Within PET-OMAD-S (machine-learned potential), Mg₃La₄Ge (P4/mmm) (+0.5% equibiaxial strain in (110)) is found to have an atomic volume of 29 A^3/atom. C16H15 (P-1) (at 1 GPa) was studied in SevenNet-l3i5+D3(BJ) (machine-learned potential) (remark: without LO-TO splitting), where its top zone-centre optical mode equals 3159 cm-1. C₂As₂O₆S₂ (C2/c) (at 6 gigapascals) was studied in r²SCAN+D4+SOC (remark: doubtful), where its average electron effective mass equals 2.48 mₑ. Within DFT (PBEsol), Pt₂Al₃ (P-3m1) (uniaxial [11-20] strain of -1%) is found to have a density of states N(E) averaged over approximately E_F ± 0.2 eV of 0.172 states/eV per atom, a strain energy of 1.109 meV per atom and an axial stress under uniaxial loading (tensile positive) of -1.982 GPa. Within rev-vdW-DF2, In₇GaSe₄S₄ (P3m1) (at 1 gigapascals) is found to have an average electron effective mass of 0.10 mₑ. Within DFT (PBEsol), Mn₃Co₅Ni₂ (P3m1) (cell parameters taken from Mn₃Co₅Pd₂) is found to have an average nearest-neighbor distance ⟨d_NN⟩ of 2.472 Å and an average nearest-neighbor distance at the 12-coordinate Ni site of 2.528 Å. Within MACE-MPA-0 (machine-learned potential), Pb₂Sn₂MgS₅ (R3m) is found to have a bulk elastic modulus of 55 GPa. Within DFT (PBEsol), CaCoNiSi₂ (I-4m2) (cell parameters taken from CaCoNiGe₂) is found to have a density of states N(E) averaged over approximately E_F ± 0.2 eV of 0.692 states/eV per atom, a degree of spin polarisation around E_F of -2.35 %, a maximum site-projected spin moment of 0.419 Bohr magnetons, a spin-orbit-induced magnetic anisotropy energy (positive for an easy axis) of -0.001 meV per atom, a MAE density (easy axis if positive) of -0.008 MJ/m³ and a M_orb for the most magnetic atomic species of 0.029 Bohr magnetons.